| Crystal | Space group | System | Theory | Remark | IP [eV] | expt. |
|---|---|---|---|---|---|---|
| TiNbSbO6 | P-1 | (001) surface | DFT-r2SCAN | - | 6.16 | - |
| yttrium molybdenum oxide (Y$_{6}$MoO$_{12}$) | R$\bar{3}$ | (0001) face | r2SCAN+rVV10 | - | 6.13 | - |
| Li4Zr3O8 | P2/c | (12-3) surface | DFT-r2SCAN | - | 5.83 | - |
| (22$\bar{1}$)-oriented LaC$_{2}$IO$_{6}$ surface | C2/c | - | r2SCAN+rVV10 | - | 6.27 | - |
| lithium aluminum titanium oxide (LiAlTiO$_{4}$) | Imma | (110) face | DFT-r2SCAN | - | 6.48 | - |
| (102)-oriented Cu$_{2}$InBSe$_{4}$ surface | I$\bar{4}$2m | - | DFT-r2SCAN | - | 5.15 | - |
| (100)-oriented spinel manganous ferrite surface | Fd$\bar{3}$m | - | r2SCAN+U+rVV10 | - | 5.17 | - |
| NaPt4S8 | R-3m | (0001) surface | r2SCAN+rVV10 | - | 3.21 | - |
| titanium tantalum oxide (TiTaO$_{4}$) | I4$_{1}$md | (100) face | DFT-r2SCAN | - | 4.30 | - |
| DyPaO4 | I41/amd | (112) surface | DFT-r2SCAN | 4f levels left out | 6.60 | - |
| (110)-oriented Mg$_{4}$Al$_{6}$O$_{12}$S surface | I$\bar{4}$3m | - | DFT-r2SCAN | - | 5.71 | - |
| (110)-oriented Sb$_{3}$O$_{7}$F surface | Cmmm | - | DFT-r2SCAN | - | 8.19 | - |
| RbTl3(IO3)6 | P-1 | (001) surface | DFT-r2SCAN | - | 6.44 | - |
| (0001)-oriented InSiTe$_{3}$ surface | R$\bar{3}$ | - | r2SCAN+rVV10 | - | 5.52 | - |
| (010)-oriented SrAg$_{2}$GeSe$_{4}$ surface | I222 | - | r2SCAN+rVV10 | - | 5.31 | - |
| Bi2TeO6 | Cmce | (131) surface | DFT-r2SCAN | - | 6.81 | - |
| copper gold gallium oxide (Cu$_{7}$AuGa$_{8}$O$_{16}$) | C2/m | (120) face | DFT-r2SCAN | - | 4.88 | - |
| (001)-oriented n = 3 Ruddlesden-Popper Ca$_{4}$Ti$_{3}$O$_{10}$ surface | - | - | DFT-r2SCAN | - | 4.57 | - |
| CaTaO2N | Pmc21 | (010) surface | DFT-r2SCAN | - | 5.43 | - |
| sodium nickel tin oxide (Na$_{2}$NiSnO$_{4}$) | P2/m | (111) face | r2SCAN+U | - | 4.77 | - |
| (100)-oriented antiperovskite Sr$_{3}$GeO surface | Pnma | - | r2SCAN+rVV10 | - | 1.95 | - |
| bismuth indium sulfide (BiInS) | C2/m | (100) face | r2SCAN+rVV10 | - | 4.90 | - |
| (100)-oriented pyrite-type GeN$_{2}$ surface | Pa$\bar{3}$ | - | r2SCAN+rVV10 | - | 5.21 | - |
| (111)-oriented calcium dicarbide-III surface | C2/m | - | r2SCAN+rVV10 | - | 5.40 | - |
| (001)-oriented CuAu-ordered copper indium disulfide surface | P$\bar{4}$m2 | - | r2SCAN+rVV10 | - | 5.08 | CuInS2 (I-42d): ionisation energy 5.05 eV |
| lanthanum zinc oxide (La$_{2}$Zn$_{2}$O$_{5}$) | Cc | (010) face | DFT-r2SCAN | - | 4.42 | - |
| AgGaSeS | Cc | (010) surface | DFT-r2SCAN | - | 6.00 | - |
| (001)-oriented Na$_{4}$OBr$_{2}$ surface | I4/mmm | - | DFT-r2SCAN | - | 4.33 | - |
| Y2Mn2O7 | Fd-3m | (211) surface | r2SCAN+rVV10 | - | 5.11 | - |
| (110)-oriented double perovskite Ba$_{2}$MgMoO$_{6}$ surface | - | - | DFT-r2SCAN | - | 5.61 | - |
| (120)-oriented ordered CdTe$_{0.2}$Se$_{0.8}$ surface | I$\bar{4}$ | - | r2SCAN+rVV10 | - | 5.84 | - |
| (010)-oriented columbite-type cadmium metaniobate surface | - | - | r2SCAN+rVV10 | - | 7.65 | - |